Within r2SCAN, ZnIn3 (Pnma) is found to have a mean Bader charge (Zn) of -0.18 e and a mean Bader charge (In) of 0.06 e.

Within r2SCAN+rVV10, C6H6CuN5 (Pmmn) is found to have a mean Bader charge (Cu) of 0.90 e, a mean Bader charge (C) of 0.93 e, a mean Bader charge (N) of -1.43 e and a mean Bader charge (H) of 0.11 e.

LaMgNbO6Sr (I-4) was studied in r2SCAN, where its mean Bader charge (Sr) equals 1.62 e, its mean Bader charge (La) equals 2.16 e, its mean Bader charge (Mg) equals 1.76 e, its mean Bader charge (Nb) equals 2.83 e and its mean Bader charge (O) equals -1.40 e.

Within r2SCAN, Au12In3Sn (Pmm2) is found to have a mean Bader charge (Au) of -0.30 e, a mean Bader charge (In) of 0.94 e and a mean Bader charge (Sn) of 0.83 e.

Within r2SCAN, Ag2Br6Hg7P8 (C2/m) is found to have a mean Bader charge (Ag) of 0.47 e, a mean Bader charge (Hg) of 0.40 e, a mean Bader charge (P) of -0.03 e and a mean Bader charge (Br) of -0.58 e.

Co3MgTi2 (P4/mmm) was studied in r2SCAN, where its mean Bader charge (Mg) equals 1.55 e, its mean Bader charge (Ti) equals 1.32 e and its mean Bader charge (Co) equals -1.40 e.

Bi2Li8O10Pd (C2/m) was studied in r2SCAN, where its mean Bader charge (Li) equals 0.90 e, its mean Bader charge (Bi) equals 2.55 e, its mean Bader charge (Pd) equals 0.76 e and its mean Bader charge (O) equals -1.31 e.

Within r2SCAN, Cu2Pd7Pt3 (P2/m) is found to have a mean Bader charge (Pd) of 0.01 e, a mean Bader charge (Pt) of -0.24 e and a mean Bader charge (Cu) of 0.33 e.

Within r2SCAN+rVV10, Bi2Pb2Te5 (P-3m1) is found to have a mean Bader charge (Pb) of 0.57 e, a mean Bader charge (Bi) of 0.74 e and a mean Bader charge (Te) of -0.52 e.

BaDyFe4O7 (P1) was studied in r2SCAN+U, where its mean Bader charge (Ba) equals 1.58 e, its mean Bader charge (Dy) equals 2.21 e, its mean Bader charge (Fe) equals 1.45 e and its mean Bader charge (O) equals -1.37 e.

Within r2SCAN, Au3Ca2Ge (Pmm2) is found to have a mean Bader charge (Ca) of 1.45 e, a mean Bader charge (Au) of -0.88 e and a mean Bader charge (Ge) of -0.26 e.

Within r2SCAN, Fr4Pa3Si4O17 (C2/m) is found to have a mean Bader charge (Fr) of 0.90 e, a mean Bader charge (Pa) of 2.96 e, a mean Bader charge (Si) of 3.31 e and a mean Bader charge (O) of -1.51 e.

Within r2SCAN, Co4Ge4Y3 (Immm) is found to have a mean Bader charge (Y) of 1.65 e, a mean Bader charge (Co) of -0.24 e and a mean Bader charge (Ge) of -1.00 e.

CrN4Y2 (P21/m) was studied in r2SCAN, where its mean Bader charge (Y) equals 2.08 e, its mean Bader charge (Cr) equals 1.73 e and its mean Bader charge (N) equals -1.47 e.

CoHO5PZn (P-1) was studied in r2SCAN+U, where its mean Bader charge (Zn) equals 1.39 e, its mean Bader charge (Co) equals 1.47 e, its mean Bader charge (H) equals 0.62 e, its mean Bader charge (P) equals 3.88 e and its mean Bader charge (O) equals -1.47 e.

CeReB4 (Pbam) was studied in r2SCAN, where its mean Bader charge (Ce) equals 1.58 e, its mean Bader charge (Re) equals 0.36 e and its mean Bader charge (B) equals -0.49 e.

Within r2SCAN+rVV10, FrK2Sb (Fm-3m) is found to have a mean Bader charge (Fr) of 0.60 e, a mean Bader charge (K) of 0.72 e and a mean Bader charge (Sb) of -2.03 e.

Within r2SCAN, Au4Ca2Si3Zn (P-4m2) is found to have a mean Bader charge (Ca) of 1.45 e, a mean Bader charge (Au) of -1.15 e, a mean Bader charge (Zn) of 0.40 e and a mean Bader charge (Si) of 0.43 e.

Within r2SCAN+U, BaO8P2V (C2/m) is found to have a mean Bader charge (Ba) of 1.72 e, a mean Bader charge (V) of 2.33 e, a mean Bader charge (P) of 3.89 e and a mean Bader charge (O) of -1.48 e.

CuGaMnS4 (P4122) was studied in r2SCAN, where its mean Bader charge (Cu) equals 0.62 e, its mean Bader charge (Mn) equals 1.35 e, its mean Bader charge (Ga) equals 1.38 e and its mean Bader charge (S) equals -0.83 e.

Within r2SCAN, La2O5Te (P21/c) is found to have a mean Bader charge (La) of 2.17 e, a mean Bader charge (Te) of 2.29 e and a mean Bader charge (O) of -1.32 e.

Within r2SCAN+rVV10, Se3TaTl (Pnma) is found to have a mean Bader charge (Tl) of 0.61 e, a mean Bader charge (Ta) of 1.91 e and a mean Bader charge (Se) of -0.84 e.

Cl4Hf (C2/c) was studied in r2SCAN+rVV10, where its mean Bader charge (Hf) equals 2.45 e and its mean Bader charge (Cl) equals -0.61 e.

Within r2SCAN+rVV10, GdI6KRb2 (C2) is found to have a mean Bader charge (Rb) of 0.82 e, a mean Bader charge (K) of 0.83 e, a mean Bader charge (Gd) of 1.90 e and a mean Bader charge (I) of -0.73 e.

Ga3N3Sc2V4 (C2/c) was studied in r2SCAN, where its mean Bader charge (Sc) equals 1.62 e, its mean Bader charge (V) equals 1.19 e, its mean Bader charge (Ga) equals -0.87 e and its mean Bader charge (N) equals -1.79 e.

NbPd9Au2 (P4/mmm) was studied in r2SCAN, where its mean Bader charge (Nb) equals 1.58 e, its mean Bader charge (Pd) equals -0.13 e and its mean Bader charge (Au) equals -0.18 e.

B2Pd8Sb (C2/m) was studied in r2SCAN, where its mean Bader charge (Pd) equals -0.11 e, its mean Bader charge (B) equals 0.11 e and its mean Bader charge (Sb) equals 0.62 e.

Within r2SCAN, MnMo2V3 (Cmmm) is found to have a mean Bader charge (V) of 0.64 e, a mean Bader charge (Mo) of -0.70 e and a mean Bader charge (Mn) of -0.51 e.

La2NdTe6Tl3 (C2/m) was studied in r2SCAN+rVV10, where its mean Bader charge (Tl) equals 0.49 e, its mean Bader charge (La) equals 1.73 e, its mean Bader charge (Nd) equals 1.75 e and its mean Bader charge (Te) equals -1.11 e.

TaVCr (Imma) was studied in r2SCAN, where its mean Bader charge (Ta) equals 0.47 e, its mean Bader charge (V) equals 0.20 e and its mean Bader charge (Cr) equals -0.68 e.

Cd2Cs4PbSn (Amm2) was studied in r2SCAN, where its mean Bader charge (Cs) equals 0.67 e, its mean Bader charge (Cd) equals -0.28 e, its mean Bader charge (Pb) equals -1.05 e and its mean Bader charge (Sn) equals -1.05 e.

Within r2SCAN+rVV10, C21H21NO (P1) is found to have a mean Bader charge (C) of 0.07 e, a mean Bader charge (H) of 0.05 e, a mean Bader charge (O) of -1.22 e and a mean Bader charge (N) of -1.28 e.